First-principles data

Within rev-vdW-DF2//r²SCAN+rVV10, the reaction O-HfI3* + H2S → O-HfI2(SH)* + HI (co-reactant's ligand exchange; following O-H* + HfI4 → O-HfI3* + HI; the grafted Hf is bonded to one O and one OH of the surface) on hydroxylated α-cristobalite SiO₂(101) with 4.9 single silanols per nm² (periodic surface cell, 1.63 nm²) (remark: not checked against measurements) is found to have a ΔE_ads before reaction (negative if bound) of -0.52 eV, a reaction energy ΔE, separated reactants → separated products of 0.48 eV, a reaction energy at the most stable site found, from separated reactants to separated products of 0.40 eV, an E(adsorbed products) − E(separated reactants), before desorption of 0.18 eV and a desorption energy of the gas-phase product of 0.30 eV.
ZB AlN containing 33.3% yttrium (cation basis) (0 GPa, Al₃₂Y₁₆N₄₈ quasirandom supercell, single configuration) was studied in DFT-PBEsol (remark: not checked against measurements), where its cell length a equals 4.650 Å.
Ce:Hf₀.₂₅Zr₀.₇₅O₂ in the antipolar Pbca phase, 3.12 cation% Ce (0 GPa, Zr₂₄Hf₇CeO₆₄ quasirandom supercell, single configuration) was studied in DFT-r2SCAN (remark: not checked against measurements), where its E − E_Pca2_1 equals -10.2 meV per formula unit.
An O atom (bonded to 2 In, 1 Ga and 1 Zn at 1.83 to 2.35 Å) in a-InGaZnO (In:Ga:Zn = 4:2:3) (no defects, quench #3) was studied in DFT-r2SCAN (remark: such values missed their lab check; a learned potential made the glass), where its ¹⁷O QCC (C_Q) equals -2.33 MHz and its quadrupolar asymmetry parameter ηQ equals 0.28.